compound; space group; method; remark; formation enthalpy [eV per atom]
Ba1 O6 Rh1 Sb1; #149; optB88-vdW; doubtful: it includes the strain energy of another functional's geometry; -1.63